First-principles data

Q: What does DFT-r2SCAN give for MnFe3B4 in Pm?
A: The shear modulus is 169 GPa, the Young's modulus is 402 GPa, the Poisson ratio is 0.19, the density is 6.69 g/cm³, the hydrostatic bulk modulus is 215 GPa and the universal anisotropy index is 0.13.

Q: What does r2SCAN+rVV10 give for C12H12N2O4S2 in C2/c?
A: The energy of formation is -0.25 eV per atom.

Q: What does r2SCAN+rVV10 give for C10H12N2O4Zn in P2/c?
A: The electron mass (at 9° from c) is 3.1 m_e, the electron mass (along b) is 5.0 m_e and the electron mass (at 9° from the normal to the bc plane) is 34 m_e.

Q: What does r2SCAN+rVV10 shifted to the HSE06 gap give for InGaAlSb3 in Imm2?
A: The refractive index at 589 nm (along a) is 4.22, the refractive index at 589 nm (along b) is 4.36 and the refractive index at 589 nm (along c) is 4.68.

Task: estimate the DFT-r2SCAN result for Ca2Au5Ga3 in Cmc21.
Answer: calculated band gap 0.00 eV

Task: estimate the r2SCAN+rVV10 result for Er2GeI2 in P-3m1.
Answer: volume 31.6 Å³ per atom

Q: What does DFT-r2SCAN give for KPdBrF2 in Cmcm?
A: The colour CIELAB (L*) is 79, the colour CIELAB (a*) is -4, the colour CIELAB (b*) is 9 and the colour CIELAB (C*) is 10.

Task: estimate the DFT-r2SCAN result for KEuP3O9 in P-6c2.
Answer: electrons per atom (filled shells, P 3p) 0.8, band centre from the valence band top (filled shells, P 3p) -9.25 eV, electrons per atom (filled shells, O 2p) 4.6 and band centre from the valence band top (filled shells, O 2p) -7.72 eV